Crystal; Space group; System; Functional; Remark; Result; measured
orthorhombic Sr2NiAgSi6; No. 38; -; DFT-r2SCAN; -; average bond length from Ni to its 5 closest atoms 2.311 Å; -
monoclinic MgCd2Se3; No. 9; -; PET-OMat-S (machine-learned potential); -; V/N 28.9 A^3/atom; -
TlSe-type In0.5Ga0.5Te; -; -; LMBJ; -; theoretical minimum direct band gap 0.173 eV; -
tetragonal ZnInAlS4; No. 82; ε_biax = +3% in the (100) plane, all other strains zero; r2SCAN+D3(BJ)-ATM; -; "orientationally averaged electronic relative permittivity ε_r,∞ 4.978; directionally averaged long-wavelength refractive index 2.231"; -
trigonal Nb2W3Mo4; No. 164; -0.5% (0001) biaxial strain; HISS; -; V/N 15.8 A^3/atom; -
tetragonal CdY2Ag; No. 123; -; DFT-r2SCAN; without LO-TO splitting; maximum zone-center phonon frequency (no LO-TO splitting) 145 1/cm; -
orthorhombic NbZr2C; No. 63; +2% (010) biaxial strain; DFT-PBEsol; -; "longest center-to-vertex distance in the C coordination polyhedron 2.645 Å; out-of-plane strain ε_⊥ for the (010) orientation -1.440 %"; -
LaTi2Ga4; I4/mmm; -; HISS; -; theoretical energy band gap 0.00 eV; -
GaBN2; P-4m2; -; PBEsol+D4; -; Γ-point frequency of the computational cell's topmost phonon branch 943.0 1/cm; -
Hf2CSn MAX phase; -; +4.5% [1-100]/[0001] shear strain; optB88-vdW; -; near-Fermi-level density of states (DOS, window half-width ≈ 0.2 eV) 0.379 states/eV per atom; -
MgSrNF; R3m; -; HSEsol; -; theoretical minimum direct band gap 2.333 eV; -
Ta2ZrGe6; C222; -; DFT-PBEsol; -; enthalpy of formation -0.44 eV/atom; -
HfTiSi2S8; I-4m2; -2.25% uniaxial strain along [100], other dimensions held; DFT-r2SCAN; -; "strain energy E_s 5.049 meV/atom; applied uniaxial stress (σ > 0 for tension) -3.725 GPa"; -
triclinic Pt10PbGe; No. 2; -; DFT-r2SCAN; -; "mass per unit volume 19.20 g/cc; mean NN distance 2.644 Å; unit-cell edge length a 4.779 Å; lattice parameter b 5.461 Å; c lattice constant 7.709 Å; ⟨d⟩ from the Pb site to its 8 NNs 2.842 Å"; -
monoclinic CaMgIn4O8; No. 6; -; SevenNet-0+D3(BJ) (machine-learned potential); doubtful: it relaxed to a cell whose proportions differ from the given one's by over 8%; bulk elastic modulus 100 GPa; -
rhombohedral InGa4AsBi4; No. 160; lattice fixed to that of InGa4AsSb4; DFT-r2SCAN; -; near-Fermi-level density of states (DOS, window half-width ≈ 0.2 eV) 0.081 states/eV per atom; -
orthorhombic TiIrSi2; No. 26; -; HSE03; -; near-Fermi-level density of states (DOS, window half-width ≈ 0.2 eV) 0.467 states/eV per atom; -
orthorhombic ZnGe; No. 36; -; DFT-PBEsol; -; "average band velocity magnitude at E_F 8.599 10⁵ m/s; Drude ħω_p (rms average over x, y and z) 6.378 eV; direction-averaged ρλ 12.21 10⁻¹⁶ Ω m²"; -
tetragonal GePtO4; No. 109; -; DFT-r2SCAN; without LO-TO splitting; maximum zone-center phonon frequency (no LO-TO splitting) 841 1/cm; -
BeHF; I212121; -2% biaxial strain in the (100) plane; HSE06+BSE; -; "binding energy E_bind of the lowest momentum-direct exciton 1.673 eV; first bright exciton energy E_X 6.380 eV; index of refraction at 589 nm (excitons included) 1.574"; -
orthorhombic W3Zn2CdAl6; No. 69; -; DFT (LDA); -; near-Fermi-level density of states (DOS, window half-width ≈ 0.4 eV) 0.143 states/eV per atom; -
trigonal MgZn2F6; No. 162; -; PBEsol+D3(BJ); -; electron effective mass m* 0.48 m0; -
BaCa3Ir2Ag2N2; Fmmm; -; MACE-MPA-0 (machine-learned potential); -; "arithmetic mean of the Voigt and Reuss shear moduli 28.40 GPa; VRH Young's modulus 73.12 GPa; Γ-point frequency of the computational cell's topmost phonon branch 634.5 1/cm; mixing enthalpy with respect to P4/mmm Ba2IrAgN and P4/mmm Ca2IrAgN 45.71 meV/atom; ν_H 0.287; v_L (polycrystal) 3.733 km/s"; -
monoclinic RbK2TlCl4; No. 10; -; DFT-PBEsol; doubtful; direction-averaged hole mass m_h (harmonic mean) 1.670 m0; -
monoclinic Ag2HgCl2Br2; No. 5; +1.12% [001]/[010] shear strain; GW (G0W0@r2SCAN); -; theoretical minimum direct band gap 2.954 eV; -
TiW5; P-3m1; -; SG4; -; enthalpy of formation -0.08 eV/atom; -
tetragonal Ta3VW4; No. 123; -; PET-OMAD-S (machine-learned potential); -; "elastic stiffness c44 55.34 GPa; ν_H 0.379; v_L (polycrystal) 4.283 km/s; transverse sound velocity v_t of the polycrystalline aggregate 1.892 km/s; Debye temperature Θ_D from the average sound velocity 252.5 K"; -
TiCuSi2; P4/nmm; -; DFT-HSE06; -; bulk elastic modulus 145 GPa; -
hexagonal GdHBr2; No. 194; -; LDA (VWN); -; theoretical energy band gap 1.36 eV; -
tetragonal La3Ga2; No. 139; -; AM05; -; V/N 26.9 A^3/atom; -
tetragonal Ta2NbMo3; No. 123; -; PET-OMat-S (machine-learned potential); -; enthalpy of formation -0.15 eV/atom; -
bct Si; No. 139; pressure: 2 GPa; SCC-DFTB (tight binding); -; theoretical energy band gap 1.35 eV; Si (Fd-3m) at ambient pressure: band gap = 1.11 eV (indirect)